DFT results

Formula; Case; Theory; Remark; ΔE_ads (negative for stable adsorption) [eV]; Reaction energy of formation from solid ruthenium, gaseous CH4 and gaseous H2 [eV]
Ru(dmpd)2 adsorbed on Ru(10-11); dmpd: 2,4-dimethylpentadienyl; RPBE//rev-vdW-DF2; the same calculation in rev-vdW-DF2 missed its lab check; 1.05; 17.28